compound	system	functional	remark	result
(101)-oriented α-cristobalite SiO2 with 4.9 single surface silanol groups per square nanometer	etch step (*O)Si(OH)3 + H2O(g) → *OH + Si(OH)4(g) (H2O breaking the last Si-O back bond; once the site has reacted with 2 H2O), 1.63 nm² cell	HSE06-D3(BJ)//r2SCAN+rVV10	-	lowest unoccupied energy level of the slab relative to vacuum after the reaction step and removal of any gaseous product -1.34 eV
an extra Ga atom in porous organosilicate glass (SiCOH) with two methyl groups to three Si	charge +2, Fermi level at mid-gap, mean over cells' lowest sites	PBEsol on r2SCAN geometries	not checked against measurements; the glass is a bond-switching model	solution energy relative to bulk Ga 4.95 eV; solution energy referenced to the isolated Ga atom 1.89 eV